Simulation summary

compound & symmetry & case & lab value & theory & remark & top zone-centre optical mode [cm^-1] \\
\hline
cubic CuMg & Pm-3m & - & - & AM05 & without LO-TO splitting & 245 \\
trigonal ScAlN2 & P3m1 & - & - & DFT (PBEsol) & without LO-TO splitting & 662 \\
CdBrI & - & sheet & - & WC & without LO-TO splitting & 171 \\
In2AlGaP3As & Pmm2 & at 1 GPa & - & DFT (PBE) & without LO-TO splitting & 387 \\
rhombohedral carbon & R-3m & -2% biaxial strain parallel to (0001) & unstrained C (diamond, Fd-3m): highest zone-centre phonon = 1332 cm⁻¹ (single crystal, T2g, Raman) & GFN1-xTB (tight binding) & without LO-TO splitting & 1631 \\
tetragonal InGa2AlAs4 & P-4m2 & - & - & DFT (PBEsol) & without LO-TO splitting & 365 \\
hexagonal BiVC2 & P6_3mc & +2.4% biaxial strain parallel to (0001) & - & SevenNet-0+D3(BJ) (machine-learned potential) & doubtful: it relaxed to a cell whose proportions differ from the given one's by over 8%; without LO-TO splitting & 791 \\
BaY2FeO5 & Immm & - & - & SevenNet-0 (machine-learned potential) & without LO-TO splitting & 693 \\